DFT results

Within r2SCAN, NaHgAsO₄ in Cmcm, orthorhombic is found to have an energy of formation of -1.33 eV/atom.